DFT results

pristine surface of amorphous Al2O3, Cl atom (bonded to Zr; 3.9 Å above the adsorbate-free surface's top heavy atom) of intact adsorbed ZrCl4, adsorbate coverage of 0.90 per nm² by r2SCAN+rVV10 (remark: one small patch, and a learned potential made the glass; at best metastable, as a reacted form is lower) -> bond length Cl-Zr 2.37 Å
amorphous In-Ga oxide (In:Ga = 1:2), Ga atom (bonded to 5 O; 3.84 Å from the defect) at an O vacancy (charge 0; the missing O was bonded to 3 Ga; nearest metals Ga at 1.6 Å, Ga at 2.0 Å, Ga at 2.1 Å, In at 3.3 Å and Ga at 3.4 Å) by LAK on r2SCAN geometries (remark: such values missed their lab check; a learned potential made the glass; includes a lasting rearrangement of the glass) -> quadrupole coupling C_Q of ⁷¹Ga -9.1 MHz
cubic cobalt monosilicide in No. 198, freestanding 0.62-nm-thick (110)-oriented thin film, 12-layer slab, both surfaces Si-terminated, cut 0.58 Å above the underlying Co/Si layer, ordered N overlayer at 3.7 atoms/nm² on the upper surface only by DFT (r2SCAN) (remark: not checked against measurements; magnetic here, unlike the bulk, perhaps spuriously; the adsorbed layer is unstable against desorbing as molecules) -> adsorption energy per N atom (against ½ N2, negative if bound, without zero-point energy) 0.26 eV
O vacancy in amorphous In–Ga–O with a cation ratio In:Ga of 1:1, 180-atom model no. 4 by HISS + transition-state theory with r2SCAN prefactors (remark: a learned potential made the glass; not checked against measurements; corrected for the glass's own relaxation) -> log10 of the defect's diffusivity in cm²/s (charge +2, at 100 °C) -27.8, log10 of the defect's diffusivity in cm²/s (charge +2, at 200 °C) -21.8, log10 of the defect's diffusivity in cm²/s (charge +2, at 300 °C) -17.9
interstitial oxygen close to the interface of m-HfO2(001) with amorphous SiO2, 6.3 Å into the monoclinic HfO2 from interface 1, bonded to 3 Hf + 1 O at charge +2, bonded to 3 Hf at charge -2 by DFT (r2SCAN) (remark: one site in one model; a metastable level in HSE06; the defect moves or rebonds away from this site; its depth differs with its charge; the same calculation in HSE06 missed its lab check) -> transition level above valence band of monoclinic HfO2 (-1/-2) 1.27 eV
amorphous SiO2 with an amorphous Al2O3 overlayer, O atom (bonded to 1 Si at 1.68 Å and 2 Al at 1.89 to 1.97 Å; 2.3 Å from the defect's centre; 0.6 Å into the amorphous SiO2 from the interface) at an O vacancy with added H (charge -1; 1.4 Å into the amorphous Al2O3 from the interface) in a stack by HSE06 ΔSCF (remark: atoms' shifts narrowly missed their lab check; one small model of the interface; includes a wider rearrangement of the stack; includes this model's interface dipole) -> core-level O 1s binding-energy shift (relative to the mean line inside the amorphous Al2O3 without the defect) 0.61 eV
PtAl2 in Fm-3m, Re migration by the vacancy mechanism, on Al's site, paired with a vacancy of Al by DFT (r2SCAN) (remark: this method missed its lab check; a structure wasn't relaxed in its final electronic state) -> activation energy of diffusion at a fixed vacancy concentration 1.78 eV
bixbyite indium oxide, In-site Cd, In site, CN = 6 (O), d_avg = 2.19 Å, M = 2 μB (q = +1), 1 μB (q = 0) by DFT (r2SCAN) (remark: the same atoms are lower as another defect; the host also self-traps holes; from an extrapolated curve; such barriers missed their lab check, and real ones can be far lower) -> classical capture barrier from the configuration-coordinate curves (hole capture at charge 0) 0.08 eV, Marcus capture barrier (hole capture at charge 0) 0.09 eV
P at the Σ5 (310)[001] symmetric tilt grain boundary in bcc W, interstitial, 6.3 solute atoms per nm² by PBEsol + Landauer transport (remark: the same calculation in r2SCAN missed its lab check on pure metals' clean boundaries; the solute changed the boundary's structure; may not be converged) -> specific resistance added to the clean boundary's 0.41 fΩ m², specific resistance 1.44 fΩ m², mean electron reflection probability 57.7 %, Landauer conductance per area 0.4017 ×10¹⁵ S/m²
the reaction MoCp2* → Mo(Cp)* + (Cp)* on Si-terminated hexagonal MoSi2(10-11) by harmonic transition-state theory on RPBE//rev-vdW-DF2 -> log10 of the backward rate constant in s⁻¹ (300 °C, per site at unit coverages) 0.1
W2N in I41/amd, free-standing 0.48 nm diameter [110] nanowire, 9 atoms per repeat, as W6N3 by PBEsol on rescaled r2SCAN geometries (remark: not checked against measurements; partly reconstructed from the ideal cut) -> excess energy over the bulk crystal (0 K) 1.808 eV/atom, excess energy per nominal surface area (0 K) 2.89 J/m²
rhombohedral Bi2Se3 in R-3m, interstitial Pd by hybrid DFT (HSE06) (remark: a lower state may be missing; spin-orbit coupling matters here, and is left out; less sure for a partly filled d or f shell; a charge may not be stable; this method missed its lab check) -> transition level above valence band (+3/+2) 0.03 eV, transition level below conduction band (+3/+2) 0.81 eV, transition level above valence band (+2/+1) 0.19 eV, transition level below conduction band (+2/+1) 0.64 eV
S diffusion into the Pd(111) surface, 1.7 S atoms per nm², from the lowest-energy adsorption site to the lowest-energy subsurface site at depth ≤ 2.15 Å by rev-vdW-DF2 (remark: not checked against measurements) -> overall barrier (without zero-point energy) 1.70 eV, zero-point correction to the barrier -0.01 eV, rate prefactor (300 °C) 4.6e+12 s⁻¹
hexagonal germanium dioxide, Ge-site Ti, μ_tot(q = +1) = 1 μB, μ_tot(q = 0) = 0 μB by HISS (remark: the same atoms are lower as another defect; the carrier changes its orbital on the way; from an extrapolated curve; such barriers missed their lab check, and real ones can be far lower) -> classical capture barrier from the configuration-coordinate curves (hole capture at charge 0) 0.06 eV
β-Si3N4(0001) surface with 6.0 NH2 and 6.0 NH groups per nm², N atom (in a molecule with no bond to the surface; bonded to 2 N; accepting an H bond from N) of intact adsorbed benzotriazole, adsorbate coverage of 0.67 per nm² by r2SCAN on r2SCAN+rVV10 geometries -> Bader charge of N (ground state) -0.09 e, Bader charge of N (with the core hole, counting its charge) -0.37 e, adsorbate's gain of Bader electrons with the core hole (which overstates the charge transfer) 0.09
homogeneous gas-phase protolytic reaction between Sn(CH3)4 and CH3SH producing Sn(CH3S)(CH3)3 and CH4 by ωB97M-V//ωB97X-D3(BJ) (remark: this method missed its lab check on activation energies) -> activation enthalpy at 298 K (from separated reactants, singlet path) 160.0 kJ/mol
Mn at the Ir(111)/3C-SiC(111) coincidence interface with Si-terminated SiC, on the most open Ir position, 1 solute per 0.77 nm², 4:3 surface-cell ratio, 30° in-plane rotation, SiC under 1.9% and 1.9% strain by DFT (r2SCAN) (remark: not checked against measurements; an idealized interface, with no sites tried inside the SiC) -> segregation energy from a substitutional site in bulk Ir (negative if bound) -0.39 eV
wurtzite ZnS with Cd on 33.3% of the cation sites, stress-free, one quasi-random Zn32Cd16S48 cell, uniform polarization reversal through the layered hexagonal structure by DFT (PBEsol) (remark: the same calculation in r2SCAN+rVV10 missed its lab check; real films switch at far lower fields) -> intrinsic coercive field from the path's steepest slope (forward) 35.4 MV/cm, intrinsic coercive field from the path's steepest slope (backward) 35.8 MV/cm
reduced-density amorphous InGaZnO4 (ρ = 4.75 g cm⁻³), O atom (neighbours Zn at 2.03 Å (which has 5 O), In at 2.04 Å (4 O), In at 2.13 Å (5 O); 2.52 Å from the defect) at an O vacancy (charge +2; the missing O was bonded to 3 In; nearest metals In at 2.2 Å, In at 2.3 Å, In at 2.6 Å, Ga at 3.3 Å and Zn at 3.7 Å), 1 eV smearing, energy calibration from the experimental ZnO peak position by r2SCAN with a full core hole (remark: not checked against measurements; a learned potential made the glass; includes a lasting rearrangement of the glass) -> peak cross-section of the O K-edge absorption (1st of 6 peaks) 0.35 Mb, peak cross-section of the O K-edge absorption (2nd of 6 peaks) 0.84 Mb, peak cross-section of the O K-edge absorption (3rd of 6 peaks) 0.81 Mb, peak cross-section of the O K-edge absorption (4th of 6 peaks) 0.67 Mb, peak cross-section of the O K-edge absorption (5th of 6 peaks) 0.51 Mb, peak cross-section of the O K-edge absorption (6th of 6 peaks) 0.35 Mb
hydroxylated anatase TiO2(001), with 4.7 terminal OH per nm², surface Ti atom (bonded to 5 O, and to O of the adsorbate; 1.6 Å below the adsorbate-free surface's top heavy atom; one of 2 alike) beside reacted MeSO3H (split into CH3O3S (on Ti) and H (on O)), coverage 0.78 per nm² by r2SCAN on r2SCAN+rVV10 geometries (remark: the real surface's full reconstruction is left out; other products may be lower) -> Bader charge of Ti (ground state) 2.35 e, Bader charge of Ti (with the core hole, counting its charge) 2.15 e, range of the initial-state Ti 2p3/2 shifts over the like atoms (highest less lowest) 0.19 eV
amorphous Ga-Zn-O with Ga:Zn = 2:1, O atom (neighbours Ga at 1.82 Å (which has 4 O), Ga at 1.91 Å (4 O), Ga at 1.92 Å (4 O); 1.72 Å from the defect) at an O vacancy (charge +2; the missing O was bonded to 2 Ga and 1 Zn; nearest metals Ga at 1.8 Å, Zn at 2.3 Å, Ga at 2.4 Å, Ga at 3.1 Å and Ga at 3.1 Å) by LAK ΔSCF on r2SCAN geometries (remark: not checked against measurements; a learned potential made the glass; without the cell's charged background, about 0.2 eV higher per unit of positive charge) -> core-level O 1s binding-energy shift (relative to its element's mean in the defect-free film) 0.94 eV
amorphous Ga-Zn-O with Ga:Zn = 5:1, O atom (bonded to 2 Ga and 1 Zn; 3.53 Å from the defect) at an O vacancy (charge +2; the missing O was bonded to 3 Ga; nearest metals Ga at 1.8 Å, Ga at 1.9 Å, Ga at 2.6 Å, Ga at 3.2 Å and Ga at 3.3 Å) by LAK on r2SCAN geometries (remark: such values missed their lab check; a learned potential made the glass; includes a lasting rearrangement of the glass) -> quadrupole coupling C_Q of ¹⁷O 5.69 MHz
isolated Ca atom on free-standing monolayer h-BN with a four-atom hole (one N and its 3 neighbours) passivated by one H on each of its 6 rim atoms by HSE06+rVV10 on r2SCAN+rVV10 geometries (remark: not checked against measurements) -> barrier to pass through the sheet from where it lands 1.48 eV
decomposition of SiF4* into SiF3* and F* over Si/Ti-terminated TiSi2(131) in the C54 phase (lattice constants ordered a < b < c) by rev-vdW-DF2 (remark: not checked against measurements) -> reaction energy (each species adsorbed separately) -1.47 eV